DFT results

Q: What does DFT-PBEsol give for Ag1 Fe3 (space group Pm3̄m)?
A: The density of states within about 0.4 eV of the Fermi level is 0.983 states/eV per atom, the spin polarisation near the Fermi level is -51.96 %, the shear modulus (Hill average) is 61.89 GPa, the Young's modulus (Hill average) is 166.5 GPa, the highest zone-centre vibration of the computed cell is 278.7 cm⁻¹ and the largest spin moment on one atom is 2.506 μB.

Q: What does DFT-PBEsol give for La1 Sr1 (space group P4/mmm)?
A: The density of states within about 0.4 eV of the Fermi level is 1.746 states/eV per atom, the shear modulus (Hill average) is 8.95 GPa, the Young's modulus (Hill average) is 23.40 GPa, the highest zone-centre vibration of the computed cell is 126.7 cm⁻¹, the Poisson's ratio (Hill average) is 0.307 and the longitudinal speed of sound in a polycrystal is 2.658 km/s.

Q: What does DFT-PBEsol give for C2 Ta1 Ti1 (space group P4/mmm) (periodic 1/1 multilayer)?
A: The density of states within about 0.4 eV of the Fermi level is 0.290 states/eV per atom, the Drude plasma energy (mean over directions) is 6.286 eV, the Drude plasma energy (in the basal plane) is 6.291 eV, the Drude plasma energy (along c) is 6.278 eV, the resistivity times mean free path, ρλ (mean over directions) is 9.287 10⁻¹⁶ Ω m² and the resistivity times mean free path, ρλ (in the basal plane) is 9.274 10⁻¹⁶ Ω m².

Q: What does DFT (LDA) give for CdO (cadmium oxide) (space group Fm3̄m) (remark: doubtful)?
A: The density of states within about 0.4 eV of the Fermi level is 0.049 states/eV per atom.

Task: estimate the RPBE result for rock-salt titanium carbide (space group Fm3̄m).
Answer: density of states within about 0.4 eV of the Fermi level 0.165 states/eV per atom, Drude plasma energy (mean over directions) 3.578 eV and resistivity times mean free path, ρλ (mean over directions) 23.67 10⁻¹⁶ Ω m²

Q: What does DFT (LDA) give for C4 Hf3 Zr1 (space group Pm3̄m)?
A: The density of states within about 0.4 eV of the Fermi level is 0.148 states/eV per atom.

Q: What does GFN1-xTB (tight binding) give for C1 Ge1 Si2 (space group P4̄m2)?
A: The density of states within about 0.4 eV of the Fermi level is 0.111 states/eV per atom.

Q: What does DFT (LDA) give for Co1 Ni1 Si4 (space group P4/mmm)?
A: The density of states within about 0.4 eV of the Fermi level is 0.215 states/eV per atom.

Q: What does DFT-PBEsol give for rock-salt LaS (space group Fm-3m)?
A: The density of states within about 0.4 eV of the Fermi level is 0.526 states/eV per atom, the shear modulus (Hill average) is 44.40 GPa, the Young's modulus (Hill average) is 114.5 GPa, the elastic constant C11 is 226.0 GPa, the elastic constant C12 is 22.86 GPa and the elastic constant C44 is 23.58 GPa.

Task: estimate the LAK result for hcp zinc (space group P6₃/mmc).
Answer: density of states within about 0.4 eV of the Fermi level 0.164 states/eV per atom

Task: estimate the DFT-PBE result for bcc vanadium.
Answer: density of states within about 0.4 eV of the Fermi level 1.571 states/eV per atom

Q: What does DFT-PBEsol give for H8 Hf3 Ti1 (space group I4/mmm)?
A: The density of states within about 0.4 eV of the Fermi level is 0.257 states/eV per atom, the highest zone-centre vibration of the computed cell is 1389 cm⁻¹ and the energy of mixing from TiH2 and HfH2 in the I4/mmm structure is 4.355 meV/atom.

Q: What does DFT-PBEsol give for B2 CoAl (space group Pm-3m)?
A: The density of states within about 0.4 eV of the Fermi level is 0.489 states/eV per atom, the shear modulus (Hill average) is 123.8 GPa, the Young's modulus (Hill average) is 306.4 GPa, the elastic constant C11 is 316.1 GPa, the elastic constant C12 is 133.2 GPa and the elastic constant C44 is 151.7 GPa.
As measured, CoAl (Pm-3m) has a Young's modulus of 294 GPa (B2).

Q: What does DFT-PBE give for Al1 In1 (space group P4/mmm)?
A: The density of states within about 0.4 eV of the Fermi level is 0.443 states/eV per atom.

Task: estimate the DFT (LDA) result for θ-Al₂Cu.
Answer: density of states within about 0.4 eV of the Fermi level 0.329 states/eV per atom

Task: estimate the DFT-PBE result for In1 W1 (space group Pm3̄m).
Answer: density of states within about 0.4 eV of the Fermi level 0.921 states/eV per atom

Task: estimate the DFT-r2SCAN result for rock-salt niobium monocarbide.
Answer: density of states within about 0.4 eV of the Fermi level 0.332 states/eV per atom

Q: What does LAK give for As1 Bi1 Y2 (space group P4/mmm)?
A: The density of states within about 0.4 eV of the Fermi level is 0.088 states/eV per atom.

Task: estimate the DFT-r2SCAN result for Ir1 Ru1 (space group P4/mmm).
Answer: density of states within about 0.4 eV of the Fermi level 0.897 states/eV per atom and energy of mixing from Ir and Ru in the Fm-3m structure -94.21 meV/atom

Q: What does DFT (LDA) give for Hf2Ir (space group I4/mcm)?
A: The density of states within about 0.4 eV of the Fermi level is 0.987 states/eV per atom.

Task: estimate the DFT-PBE result for Ir1 Rh1 (space group P4/mmm).
Answer: density of states within about 0.4 eV of the Fermi level 1.202 states/eV per atom and energy of mixing from Ir and Rh in the Fm-3m structure 0.297 meV/atom

Q: What does MS2 give for AlB2-type magnesium diboride?
A: The density of states within about 0.4 eV of the Fermi level is 0.218 states/eV per atom.

Task: estimate the DFT-PBEsol result for SrLa3Bi2 (space group Immm).
Answer: density of states within about 0.4 eV of the Fermi level 1.139 states/eV per atom, highest zone-centre vibration of the computed cell 123.2 cm⁻¹ and energy of mixing from Sr2Bi and La2Bi in the I4/mmm structure 107.2 meV/atom

Q: What does WC give for half-Heusler magnesium silver antimonide?
A: The density of states within about 0.4 eV of the Fermi level is 0.158 states/eV per atom.